{"formula": "Al1 Ga1 In10 Te12", "case": "free-standing 2D crystal", "xc": "PBEsol", "mixing energy relative to isostructural In5GaTe6 and In5AlTe6 sheets [meV atom⁻¹]": -0.123}